We ran r²SCAN on r²SCAN+rVV10 geometries on intact adsorbed MeOH on a-Si$_3$N$_4$ terminated by F (4.3 nm⁻²) and NH (4.3 nm⁻²) (at a coverage of 0.86/nm²) (remark: one small patch, and a learned potential made the glass; the surface is metastable, as it has a lower form) and found that its E$_{vac}$(with adsorbate) − E$_{vac}$(without adsorbate) is -0.48 eV.

We ran r²SCAN on a Ga atom (with a share of the trapped electrons; neighbours O at 1.87, 1.88 and 1.91 Å; nearest metal Ga at 2.70 Å; 1.58 Å from the defect) at an O vacancy (charge 0; the missing O was bonded to 1 In and 2 Ga; nearest metals Ga at 1.5 Å, Ga at 1.6 Å, In at 2.3 Å, Zn at 2.9 Å and Zn at 2.9 Å) in non-crystalline In–Ga–Zn oxide with [In]:[Ga]:[Zn] = 1:2:1 (remark: not checked against measurements; a learned potential made the glass; with the core hole its sign may differ) and found that its ΔE$_B$(Ga 1s, initial state) with respect to the pristine-film Ga average is -0.13 eV and its Ga 1s binding energy shift without final-state effects, relative to the same atom in the absence of the defect is 0.19 eV.

When Ru at an interstitial site (Ru$_{\mathrm{i}}$) in 4H-CSi (total magnetic moment 0 μB for q = +2 and 1 μB for q = +1) is calculated with HISS (remark: such values missed their lab check), the E(q = +2, R$_{eq}$ of q = +1) − E(q = +2, R$_{eq}$ of q = +2) is 0.50 eV, the Huang–Rhys factor on the q = +2 potential energy surface, starting from the q = +1 structure is 7.9, the energy of the effective phonon mode at charge +2, 1D configuration coordinate for the +2/+1 transition is 57 meV, the E(q = +1, R$_{eq}$ of q = +2) − E(q = +1, R$_{eq}$ of q = +1) is 0.38 eV, the Huang–Rhys factor on the q = +1 potential energy surface, starting from the q = +2 structure is 6.7 and the energy of the effective phonon mode at charge +1, 1D configuration coordinate for the +2/+1 transition is 49 meV.

We ran HSE06-D3(BJ)//r²SCAN+rVV10 on the reaction O-H* + SiH3Cl → O-SiH3* + HCl (first ligand exchange) on a-SiO$_2$ slab with a surface OH concentration of 4.1 per nm² (simulation box cross-sectional area: 1.45 nm2) (remark: one patch of a glass that a learned potential made) and found that its E$_{LUMO}$ − E$_{vac}$ of the slab after reaction, with any gaseous byproduct removed is -1.44 eV.

We ran DD-RSH-CAM on Ti at an interstitial site (Ti$_{\mathrm{i}}$) in Ga$_7$AlAs$_8$ (gallium aluminum arsenide) in F-43m, #216 (chemically ordered alloy) (remark: a lower state may be missing; this method missed its lab check on levels) and found that its ZPL position for electron capture by a center of charge +2 is 0.94 eV, its reorganisation energy λ for electron capture by a centre of charge +2 is 0.14 eV, its avg. phonon energy (e⁻ capture at q = +2) is 25 meV, its lower bound to the Huang-Rhys S factor for electron capture at a centre in charge state +2 is 5.6, its classical barrier for electron capture by multiphonon emission at a center of charge +2 is 1.15 eV and its E$_{em}$ (radiative e⁻ capture, initial charge +2) is 0.80 eV.

We ran PBEsol on HSE06 geometries on a N–Al defect pair (NO–AlHf) in HfZrO$_4$ (hafnium zirconium oxide) in Pc, #7 (polar o-phase, (001) planes stacked Hf/Zr/Hf/Zr, q = +3, spin state S = 1/2, O site with a first shell of 2 Hf + 1 Zr at d$_{avg}$ = 2.11 Å, local symmetry ~C1) and found that its N↑ − N↓ summed over all Al atoms is 0.02 electrons, its N↑ − N↓ summed over all Hf atoms is 0.01 electrons, its N↑ − N↓ summed over all N atoms is 0.52 electrons, its N↑ − N↓ summed over all O atoms is 0.43 electrons and its N↑ − N↓ summed over all Zr atoms is 0.03 electrons.

We ran r²SCAN with half a core hole on an O atom (neighbours In at 2.02 Å (which has 5 O), In at 2.06 Å (5 O), In at 2.10 Å (6 O)) in non-crystalline In–Ga–Zn oxide with [In]:[Ga]:[Zn] = 3:2:1 (pristine, quenched model 7, 1 eV broadening, energies calibrated against the measured ZnO peak) (remark: such values missed their lab check; a learned potential made the glass) and found that its photon energy at which the O K-edge absorption cross section first reaches 0.25 Mb is 531.39 eV, its O K-edge XAS centroid (528–548 eV) is 538.57 eV, its photon energy of the 1st of 4 absorption maxima at the oxygen K edge is 533.2 eV, its E$_{peak}$ (O K-edge XAS, 2nd of 4 peaks) is 536.0 eV, its position of the 3rd of 4 oxygen K-edge X-ray absorption peaks is 538.4 eV and its O K-edge NEXAFS peak position (4th of 4) is 543.8 eV.

When a Zn atom (bonded to 4 O; 3.83 Å from the defect) at an O vacancy (charge 0; the missing O was bonded to 4 Zn; nearest metals Zn at 1.6 Å, Zn at 1.8 Å, Zn at 1.8 Å, Zn at 2.2 Å and Zn at 2.7 Å) in amorphous In-Zn oxide (In:Zn = 1:5) is calculated with LAK on r²SCAN geometries (remark: such values missed their lab check; a learned potential made the glass; it may ionize in a larger cell), the ⁶⁷Zn quadrupole coupling constant (C_Q) is 16.5 MHz.